Simulation summary

Ta₃W₂ (C2/m) by r²SCAN => elastic Debye temperature θD 265.8 K [observed: Ta0.60W0.40 (alloy, A2 (bcc), Im-3m): Debye temperature 291 K (calorimetric, low-temperature limit)]